Computed values

We ran GLLB-SC on β-Li3N (P63/mmc) (+4.5% shear strain between [11-20] and [1-100]) and found that its CBM effective mass is 0.43 mₑ.